According to r²SCAN, BaIrPd2In4 (space group R-3m) has a D(EF) of 0.42 per eV per atom.

According to r²SCAN, TaSe4 (space group P4/mcc) (remark: metallic, and in good metals electrons carry most of the heat) has a B/G ratio of 1.42, a speed of longitudinal sound waves of 3.85 km s⁻¹, a transverse acoustic velocity of 2.32 km s⁻¹, a mean sound velocity vm of 2.57 km s⁻¹, a TD of 269 K and a κ_min of 0.59 W/mK.

According to r²SCAN, La2Au2Al3 (space group C2/m) has a closest Au–Al contact distance of 2.68 Å, an Al–Al nearest-neighbor distance of 2.69 Å and a closest La–Au contact distance of 3.17 Å.

According to r²SCAN, Ba2ZnAl2 (space group Immm) has a barium site moment of 0.08 Bohr magnetons and an aluminum site moment of 0.04 Bohr magnetons.